## ordered ZnGe0.5Si0.5Sb0.5P1.5 in P1, triclinic
SCAN0 results
computed band gap: 2.26 eV

## TeP2O6F2 in P-3, trigonal
DD-r2SCANH results
computed band gap: 6.89 eV